Calculated properties

HISS predicts that a Sb-vacancy complex (Va_Ge–Sb_Ge) in α-germanium (total magnetization (μB): 1 for q = -2, 0 for q = -3) (remark: such values missed their lab check) has an emission width at 0 K (electron capture at charge -2) of 0.09 eV and an emission width at 0 K (hole capture at charge -3) of 0.05 eV.
PBE0-D3(BJ)/SMD//B3LYP-D4 gives the aqueous oxidation of the Ga-As bond of GaCl2(H2O)-AsH2 (a cluster model of GaAs) by H2O2 (3 further explicit waters, etchant at 1 mol/L, multistep oxidation) (remark: this method missed its lab check; in ωB97M-V/SMD it lies below a neighboring minimum, so is no barrier from that side; includes the metal's uptake of water; the metal may hold too few waters) a Gibbs energy of the second transition state relative to the separated reactants (Ga-As breaks, 25 °C) of -260.9 kJ/mol.
r2SCAN+rVV10 gives wurtzite AlN with 12.5% Mg and 12.5% Hf on the cation sublattice (fully relaxed, single Al36Mg6Hf6N48 SQS, single domain) a clamped-ion piezoelectric constant e33 of -0.42 C/m², an internal-strain part of the piezoelectric constant e33 of 2.85 C/m² and a clamped-ion elastic constant C33 of 410 GPa.
r2SCAN+rVV10 gives Si(nPr)Cl3 adsorbed on bare Cu2O(111) (coverage 0.81 × 10¹⁴ cm⁻², molecular state) (remark: at best metastable, as a reacted form is lower in r2SCAN+rVV10) a shortest bond from adsorbate Cl to surface Cu of 2.25 Å and a largest change in Si-Cl bond length on adsorption of 0.071 Å.
rev-vdW-DF2 gives the reaction Ru(C2H5)(Cp)* → Ru(C2H5)* + (Cp)* on Ru(0001) (remark: this method puts whole depositions too far uphill) a reaction energy (each species adsorbed separately) of -0.67 eV.
r2SCAN predicts that a free-standing 0.72 nm thick (0001) film of TaN (tantalum(III) nitride) [P-6m2] (5 atomic layers, Ta-terminated on both sides, ordered O adlayer of 6.7 atoms/nm² on the top surface) has a height of O above the film's highest atom of 1.16 Å and a shortest distance from adsorbed O to Ta of 2.00 Å.
PBEsol predicts that Fe diffusion via vacancies in bcc elemental iron [Im-3m] (path: a nearest-neighbour hop) has a migration barrier of 0.67 eV.
r2SCAN molecular dynamics predicts that one impact of a neutral 15 eV Ar atom on bare (110) face of Mo (incident at 90° to the surface plane, undeflected path 0.87 and 0.84 Å from Mo atoms at the top and 2.1 Å below it, respectively, target temperature 0 K, depth increasing inward from the highest host atom) (remark: one trajectory, not a mean) has a kinetic energy of the slab (at 1.3 fs) of 0.00 eV, a kinetic energy of the slab (at 8.9 fs) of 0.00 eV, a kinetic energy of the slab (at 16.6 fs) of 0.00 eV, a kinetic energy of the slab (at 24.3 fs) of 0.01 eV, a kinetic energy of the slab (at 32.9 fs) of 0.37 eV and a kinetic energy of the slab (at 37 fs) of 1.87 eV.